{"compound": "gaseous CHF2I⁺", "system": "doublet, cation of: difluoroiodomethane", "method": "ωB97X-D3(BJ)", "∠H–C–I [deg]": 103}
{"compound": "amorphous In-Ga-O with In:Ga = 3:1", "system": "O atom (bonded to 1 In and 2 Ga; 2.87 Å from the defect) at interstitial H (charge -1; as H on metal; nearest metals In at 1.8 Å, In at 2.0 Å, Ga at 2.4 Å, In at 2.9 Å and In at 3.5 Å)", "method": "LAK on r²SCAN geometries", "remark": "such values missed their lab check; a learned potential made the glass; usually not the lowest form at this charge; includes a lasting rearrangement of the glass", "¹⁷O C_Q [MHz]": 4.12}
{"compound": "chlorinated monoclinic HfO2(-111), with 2.3 terminal Cl and 6.9 bridging Cl per nm²", "system": "surface Hf atom (bonded to 5 O and 2 Cl; 2.3 Å below the surface's top heavy atom; one of 3 alike)", "method": "r²SCAN ΔSCF on r²SCAN+rVV10 geometries", "remark": "its lab check passed, but had no case like this; its calibration, in a metal, may not carry over; less sure for a transition metal in a compound", "Hf 4f7/2 core ionization energy (vacuum-level reference, calibrated using one measured peak) [eV]": 22.78}
{"compound": "Si(110) with a monolayer of H (one on each outermost Si atom)", "system": "etch step (*Si)(*SiH)2SiH + F2(g) → (*SiH)2SiHF + *SiF (F2 breaking the Si-Si back bond), lateral cell size: 1.25 nm²", "method": "r²SCAN+rVV10", "remark": "its k-points omit Γ, so the gap may be too wide", "energy of the highest occupied state of the initial slab, referenced to vacuum [eV]": -5.31, "LUMO level of the slab before the etch step (E_vac = 0) [eV]": -3.23, "highest occupied energy level of the slab relative to vacuum after the reaction step and removal of any gaseous product [eV]": -5.55, "slab LUMO energy vs. vacuum after reaction, with any gas-phase product removed [eV]": -3.47}
{"compound": "CO2* → CO* + O* on Ir(211)", "method": "harmonic transition-state theory on optB88-vdW//rev-vdW-DF2", "remark": "the same calculation in rev-vdW-DF2 missed its lab check on barriers", "log10(kf/s⁻¹) at 200 °C": 8.6, "log10(kf/s⁻¹) at 300 °C": 9.3, "log10(kf/s⁻¹) at 400 °C": 9.8, "300 °C reverse rate constant per site at unit coverages, log10(k/s⁻¹)": -2.4, "log10 of the reaction probability per incident gas molecule at 300 °C": -1.1}
{"compound": "Ru(0001)-(2×2) with 0.25 ML of O in hcp sites", "system": "surface Ru atom (bonded to O and 9 Ru, and to C of the adsorbate; 1.1 Å below the adsorbate-free surface's top heavy atom; one of 2 alike) beside reacted AlHMe2 (split into CH4Al (on O and Ru) and CH3 (on Ru)), 0.99 nm⁻² coverage", "method": "r²SCAN+rVV10", "remark": "other products may be lower", "Ru-O bond distance [Å]": 2.04, "minimum Ru–Ru bond length [Å]": 2.56, "largest bonded Ru–Ru distance [Å]": 2.87, "Ru–C(ads) bond length [Å]": 2.26}
{"compound": "MgO(111) hydroxylated to 13.1 bridging OH per nm²", "system": "reaction O-H* + Hf(NMe2)4 → O-Hf(NMe2)3* + HNMe2 (first ligand exchange), 0.91 nm² simulation cell", "method": "RPBE//r²SCAN+rVV10", "remark": "not checked against measurements; includes a rearrangement after desorption", "product desorption energy [eV]": -1.03}
{"compound": "amorphous Ga-Zn oxide (Ga:Zn = 1:5)", "system": "Zn atom (bonded to 4 O; 3.17 Å from the defect) at interstitial H (charge +1; as a hydroxyl; nearest metals Zn at 2.3 Å, Zn at 2.4 Å, Zn at 2.5 Å, Zn at 2.7 Å and Zn at 3.0 Å)", "method": "LAK on r²SCAN geometries", "remark": "such values missed their lab check; a learned potential made the glass; the sign means little, as η is near 1", "⁶⁷Zn quadrupolar coupling constant C_Q [MHz]": 23.2}
{"compound": "aqueous conversion of [Ga(C2H2O2S)(H2O)4]⁺ (octahedral, singlet, ligand bound by 1 carboxyl O and 1 thiol S) to [Ga(C2H2O2S)(H2O)3]⁺ (trigonal bipyramidal, singlet, ligand bound by 1 carboxyl O and 1 thiol S)", "system": "balanced by liquid water; ligand, in any protonation state: thioglycolate", "method": "LC-ωPBE-D3(BJ)/SMD//B3LYP-D4 with no outer waters", "remark": "not checked against measurements", "ΔG⦵ at 25 °C [kJ/mol]": 1.7}
{"compound": "densified amorphous SiO2 network", "system": "one N2 molecule", "method": "transition-state theory on PBE0-D3(BJ) on r²SCAN+rVV10 geometries", "remark": "not checked against measurements; the glass is a bond-switching model; uncertain by an order of magnitude or more; a real film may be far more permeable", "base-10 logarithm of the dilute-gas permeability P in mol/(m s Pa) at 25 °C, median across 5 cells": -52.7, "base-10 logarithm of the dilute-gas permeability P in mol/(m s Pa) at 200 °C, median across 5 cells": -38.9, "base-10 logarithm of the dilute-gas permeability P in mol/(m s Pa) at 400 °C, median across 5 cells": -31.9, "base-10 logarithm of the dilute-gas permeability P in mol/(m s Pa) at 900 °C, median across 5 cells": -24.7}
{"compound": "YAG (yttrium aluminium garnet)", "space_group": "Ia-3d", "system": "point defect B(i)", "method": "r²SCAN with HSE06 band edges", "remark": "a lower state may be missing; a further charge may be stable", "highest stable charge state [e]": 3, "q_min (lowest stable charge state) [e]": -1}
{"compound": "3C-SiC", "space_group": "F-43m", "system": "Cl on C's site, 3C polytype, charge +2, spin 1/2, about Td symmetry, nucleus: C with 4 Si at 1.82 to 1.92 Å, 1.82 Å from the atom with the most spin, mean of 12 alike", "method": "HSE06", "remark": "the cell is far too small for this state", "¹³C hyperfine tensor eigenvalue with the smallest absolute value [MHz]": 2.97, "A(¹³C) principal value (second largest in magnitude) [MHz]": 3.67, "¹³C hyperfine tensor eigenvalue with the largest absolute value [MHz]": 3.82, "core-polarization contribution to the ¹³C isotropic hyperfine coupling constant [MHz]": 0.78}
{"compound": "clean α-Al2O3(0001) slab", "system": "surface O atom (bonded to 2 Al, and to Si of the adsorbate; 0.2 Å above the adsorbate-free surface's top heavy atom) beside reacted Si2H6 (split into H5Si2 (on O) and H (on Al)), 0.73 nm⁻² coverage", "method": "PBEsol ΔSCF on r²SCAN+rVV10 geometries", "remark": "its lab check passed, but had no case like this; other products may be lower", "EB(O 1s) (adsorbate-free surface E_vac = 0, calibrated to one experimental line) [eV]": 537.22, "O 1s core-level shift with respect to the substrate line [eV]": 1.76}
{"compound": "substitutional vanadium (V on S) in free-standing 1L 2H-MoS2", "method": "rev-vdW-DF2", "remark": "such values missed their lab check", "(1+/0) thermodynamic transition level above the valence band edge [eV]": 0.20, "(1+/0) thermodynamic transition level below the conduction band edge [eV]": 1.53, "vacuum-referenced (+1/0) charge transition level [eV]": -5.96, "(0/1−) thermodynamic transition level above the valence band edge [eV]": 1.66, "(0/1−) thermodynamic transition level below the conduction band edge [eV]": 0.07, "vacuum-referenced (0/-1) charge transition level [eV]": -4.50}
{"compound": "zinc-blende Ge0.5Si0.5", "system": "point defect H(Ge)", "method": "G0W0 from r²SCAN + r²SCAN relaxation energies", "remark": "a charge may not be stable; not converged with the cell's size; not checked against measurements", "(1+/0) thermodynamic transition level above the valence band edge [eV]": 0.20, "(1−/2−) thermodynamic transition level above the valence band edge [eV]": 1.02}
{"compound": "polar o-HfO2 co-doped on the cation sublattice with La (12.5%) and Ta (12.5%)", "system": "cell and ions relaxed to zero stress, single Hf24La4Ta4O64 SQS cell, single-domain state, 1 along the long axis, 3 along P measured from the fluorite phase", "method": "LDA", "remark": "not checked against measurements; uncertain, as one strain is very soft", "d33 piezoelectric coefficient [pm/V]": -6.2, "d31 piezoelectric coefficient [pm/V]": -2.7, "d32 piezoelectric coefficient [pm/V]": 0.0, "d15 piezoelectric coefficient [pm/V]": -2.4, "d24 piezoelectric coefficient [pm/V]": 10.3}
{"compound": "C", "space_group": "Fd-3m", "system": "Cu on C's site, net spin 2 μB at charge -1 and 1 μB at charge -2", "method": "r2SCAN", "remark": "such values missed their lab check", "structural relaxation energy of the q = -1 state from the atomic positions of the q = -2 state [eV]": 0.14, "Huang–Rhys factor S for relaxation in charge state -1 from the geometry of charge state -2": 3.0, "1D effective phonon energy ħΩ, charge -1, -1/-2 CCD [meV]": 48, "structural relaxation energy of the q = -2 state from the atomic positions of the q = -1 state [eV]": 0.13, "Huang–Rhys factor S for relaxation in charge state -2 from the geometry of charge state -1": 2.7, "1D effective phonon energy ħΩ, charge -2, -1/-2 CCD [meV]": 49}
{"compound": "N in place of one Ni atom 2.1 Å below the Al/Ni-terminated NiAl(110) surface", "system": "N relaxes off the site", "method": "rev-vdW-DF2", "remark": "this method missed its lab check on pure metals; metastable, as the impurity lies lower away from the site", "incorporation energy of N in place of Ni (N supplied by gaseous NH3 minus 3/2 H2, removed atom added to the ferromagnetic Ni crystal) [eV]": 2.07, "energy of segregation from the corresponding site 4.2 Å deep to this site (negative if favorable) [eV]": 0.01}
{"compound": "Rh(CH3CH(CH2)CH3)Cl2 adsorbed on Al/Rh-terminated RhAl(110)", "method": "rev-vdW-DF2", "net atoms-in-molecules (AIM) charge of the adsorbate [e]": -1.23, "adsorbate-induced work function change, one adsorbate per 1.01 nm² [eV]": -0.21, "maximum harmonic vibrational wavenumber of the adsorbate [cm-1]": 3035}
{"compound": "freestanding (0001)-oriented α-Ga2O3 (corundum structure, R-3c) film 6 cation layers thick", "system": "indexed in a 5.0 × 5.0 × 13.4 Å basis, double-sided H2O adsorption, 2 per side per 22 Å² cell", "method": "r²SCAN on r²SCAN+rVV10 geometries", "remark": "not checked against measurements; some molecules are loosely bound and turn easily; sensitive to the arrangement of H", "magnitude of the vacuum-level step across the film [eV]": 0.00}
{"compound": "rutile tin(IV) oxide", "space_group": "P42/mnm", "system": "point defect Fe(Sn), charge +1, spin 3/2, about D2h symmetry, nucleus: Sn with 6 O at 2.04 to 2.12 Å, 3.17 Å from the atom with the most spin, mean of 2 alike", "method": "HSE06", "remark": "the ground state is unsure; the isotropic part lacks core polarization", "smallest-magnitude ¹¹⁹Sn A-tensor principal component [MHz]": -80.0, "intermediate-magnitude principal value of the ¹¹⁹Sn hyperfine tensor [MHz]": -80.3, "largest-magnitude ¹¹⁹Sn A-tensor principal component [MHz]": -91.9}
{"compound": "amorphous InGaZnO4 quenched at 270 K/ps", "system": "Zn atom (with a share of the trapped electrons; neighbours O at 2.00, 2.01, 2.14 and 2.15 Å; nearest metal In at 2.72 Å; 5.16 Å from the defect) at an O vacancy holding one H (charge -1; as H on metal; the missing O was bonded to 2 In and 2 Ga; nearest metals Ga at 2.1 Å, In at 2.4 Å, Ga at 2.4 Å, In at 2.8 Å and In at 3.2 Å)", "method": "r2SCAN", "remark": "a learned potential made the glass; it may ionize in a larger cell; metals trap two of the electrons, and in HSE06 such forms are almost never as stable as charge +1; includes a lasting rearrangement of the glass", "s-electron gain inside the atomic sphere vs. the same atom with no defect": 0.05}
{"compound": "P42/nmc-phase ZrO2 whose cation sites are 6.25% Sc and whose O sites are 1.56% vacant, the vacancies compensating the dopant", "system": "coherent with the (111) plane of the polar phase at -1% biaxial strain, in its own most stable orientation, one SQS supercell (Zr30Sc2O63)", "method": "LDA", "remark": "not checked against measurements", "theoretical band gap (counting any defect levels) [eV]": 3.9}
{"compound": "bare C54-phase TiSi2(001)", "system": "surface Ti atom (bonded to 7 Si, and to F and 2 C of the adsorbate; 0.2 Å above the adsorbate-free surface's top heavy atom) beside reacted hexafluorobutadiene (split into C4F3 (on Si and Ti) and 3 × F (on Ti)), 0.64 nm⁻² coverage", "method": "r²SCAN ΔSCF on r²SCAN+rVV10 geometries", "remark": "its lab check passed, but had no case like this; the thin slab distorts; the surface is metastable, as it has a lower form; its calibration, in a metal, may not carry over; other products may be lower", "Ti 2p3/2 binding energy (referenced to the Fermi level, calibrated to one measured line) [eV]": 454.53}
{"compound": "the reaction MoCl4* + H* → MoCl3* + HCl* on Mo/N-terminated β-Mo2N(001)", "method": "harmonic transition-state theory on RPBE//rev-vdW-DF2", "remark": "only an estimate, as no saddle converged", "log₁₀(k1/s⁻¹), forward step, per site with θ = 1 for each adsorbed reactant, T = 200 °C": -14.0, "log₁₀(k1/s⁻¹), forward step, per site with θ = 1 for each adsorbed reactant, T = 300 °C": -9.0, "log₁₀(k1/s⁻¹), forward step, per site with θ = 1 for each adsorbed reactant, T = 400 °C": -5.5, "300 °C reverse rate constant per site at unit coverages, log10(k/s⁻¹)": 7.2}
{"compound": "amorphous In-Zn-O with In:Zn = 1:2", "system": "O atom (bonded to 3 In and 1 Zn; 3.23 Å from the defect) at an O vacancy (charge 0; the missing O was bonded to 2 In and 2 Zn; nearest metals Zn at 1.7 Å, In at 1.8 Å, In at 2.1 Å, Zn at 2.9 Å and Zn at 3.5 Å)", "method": "r2SCAN", "remark": "such values missed their lab check; a learned potential made the glass; it may ionize in a larger cell; the sign means little, as η is near 1", "¹⁷O C_Q [MHz]": -2.38, "electric field gradient asymmetry parameter": 0.99}
{"compound": "subsurface interstitial F under the Ni/Si-terminated NiSi(111) surface", "system": "axes b < a < c, the most weakly bound atom of an adsorbed layer of 10.4 F atoms/nm² (8 per cell), with the others left on the surface, most stable site 2.15 to 4.3 Å deep", "method": "RPBE on rescaled rev-vdW-DF2 geometries", "remark": "the same calculation in rev-vdW-DF2 missed its lab check on pure metals; a host atom moved far off its site; reference state: metastable, as a structure with a displaced host atom lies lower", "energy relative to adsorbed F [eV]": 2.56}
{"compound": "the gas-phase reaction HfCl3(O2CH) → HfCl3 + O2CH", "method": "PBE0-D3(BJ)", "shortest Hf-O bond to the ligand that leaves, measured in the reactant before dissociation [Å]": 2.151, "upper end of the range of Hf–O distances to the leaving ligand in the optimized reactant structure [Å]": 2.223, "Wiberg-Mayer bond order to the leaving group (total)": 0.87, "net Bader charge on the leaving group in the reactant [e]": -0.69, "electronic dissociation energy to unrelaxed fragments [kJ/mol]": 581}
{"compound": "tetragonal P4mm BaTiO3(001) ferroelectric capacitor with Au(001) electrodes under short-circuit boundary conditions", "system": "16 cation planes thick, ending in TiO2 below and BaO above, fcc Au strained to fit the film, abrupt single-domain model, polarized toward the top interface, planes counted from the interface that the polarization points away from", "method": "r²SCAN+rVV10", "remark": "not checked against measurements", "cation–anion polar displacement along the film normal in cation plane 13 [Å]": 0.14, "cation–anion polar displacement along the film normal in cation plane 14 [Å]": 0.14, "cation–anion polar displacement along the film normal in cation plane 15 [Å]": 0.13, "cation–anion polar displacement along the film normal in cation plane 16 [Å]": 0.16}
{"compound": "gaseous SnH2(C2H4)", "system": "name: (ethylene)dihydridotin", "method": "ωB97X-D3(BJ)", "Sn–H interatomic distance (central atom to ligand) [Å]": 1.759, "minimum Sn–C distance between central atom and ligand [Å]": 2.612, "longest centre–ligand distance r_max(Sn–C) [Å]": 2.765, "C2H4-Sn-H angle [degrees]": 84, "H–Sn–H angle [deg]": 94}
{"compound": "nitrided SiO2 layer on the basal faces of 4H-SiC", "system": "C atom (bonded to 1 C at 1.67 Å and 3 Si at 1.89 to 1.92 Å; 0.0 Å from the defect's centre; at the interface at the Si face (0001) of 4H-SiC) at a C dangling bond (backed by three Si, a C adatom over a second-layer C) (charge +1; at the interface at the Si face (0001) of 4H-SiC) in a stack", "method": "HSE06 ΔSCF", "remark": "atoms' shifts narrowly missed their lab check; one small model of the interface", "C 1s core-level shift (CLS) referenced to the average binding energy inside the 4H-SiC with the defect absent [eV]": 2.18}
{"compound": "an O vacancy in amorphous In-Zn oxide (In:Zn = 1:3)", "system": "153-atom sample no. 6", "method": "HISS", "remark": "a learned potential made the glass; not checked against measurements; corrected for the glass's own relaxation", "effective long-range hopping barrier with the deepest site as energy zero, charge +2 [eV]": 1.62}